Simulation summary

According to DFT (PBEsol), ordered PtGe0.25Si0.75 (space group R3m, rhombohedral) has a density of states within about 0.2 eV of the Fermi level of 0.214 states/eV per atom. According to rSCAN, L12 Pt3In (space group Pm-3m) has a density of states within about 0.2 eV of the Fermi level of 0.715 states/eV per atom and a mean Fermi velocity of 4.180 10⁵ m/s. At the DFT (PBEsol) level, Pt5Fe3 (space group Pm, monoclinic) shows a density of states within about 0.2 eV of the Fermi level of 0.911 states/eV per atom, a spin polarisation near the Fermi level of -28.12 % and a largest spin moment on one atom of 2.957 μB. At the DFT (PBEsol) level, Al2CuRuNi2 (space group P-4m2, tetragonal) (at 5 GPa) shows a density of states within about 0.2 eV of the Fermi level of 0.806 states/eV per atom. According to optB88-vdW, W2Hf2N5 (space group C2/m, monoclinic) has a density of states within about 0.2 eV of the Fermi level of 0.203 states/eV per atom. According to r2SCAN+rVV10, rock-salt LuS (space group Fm-3m) has a density of states within about 0.2 eV of the Fermi level of 0.404 states/eV per atom and a mean Fermi velocity of 9.704 10⁵ m/s. At the DFT (PBE) level, Ni2LaGe2 (space group I4/mmm, tetragonal) (+1% uniaxial strain along [001], other dimensions held) shows a density of states within about 0.2 eV of the Fermi level of 0.803 states/eV per atom. At the DFT (PBE) level, Nb3Sb (space group Pm-3n, cubic) (+2% uniaxial strain along [110]) (remark: doubtful) shows a density of states within about 0.2 eV of the Fermi level of 0.499 states/eV per atom. According to DFT-LDA, rock-salt TiC (at 3 GPa) has a density of states within about 0.2 eV of the Fermi level of 0.153 states/eV per atom and a mean Fermi velocity of 5.545 10⁵ m/s. According to r2SCAN meta-GGA, MoC (space group P63mc) has a density of states within about 0.2 eV of the Fermi level of 0.377 states/eV per atom and an energy relative to the P3m1 structure of -58.54 meV/atom. At the DFT (PBEsol) level, NiAs-type MoN shows a density of states within about 0.2 eV of the Fermi level of 0.462 states/eV per atom and a mean Fermi velocity of 7.021 10⁵ m/s. According to r2SCAN meta-GGA, HfCo2Si2 (space group I4/mmm, tetragonal) has a density of states within about 0.2 eV of the Fermi level of 0.424 states/eV per atom. According to PBE+D3, InAgO2 (space group R-3m, rhombohedral) (remark: doubtful) has a density of states within about 0.2 eV of the Fermi level of 0.081 states/eV per atom. According to DFT (PBEsol), AlBiLa2O6 (space group P4/mmm, tetragonal) (remark: doubtful) has a density of states within about 0.2 eV of the Fermi level of 0.315 states/eV per atom. At the PBEsol+SOC level, AlGa2PSb2 (space group P3m1, trigonal) (+2.25% biaxial strain in the (0001) plane) shows a density of states within about 0.2 eV of the Fermi level of 0.049 states/eV per atom. According to DFT (PBE), Ni2La2I (space group P-6m2, hexagonal) (-0.75% biaxial strain in the (11-20) plane) has a density of states within about 0.2 eV of the Fermi level of 0.971 states/eV per atom, an energy relative to the unstrained cell of 0.638 meV/atom and a mean in-plane stress, positive in tension of -0.524 GPa.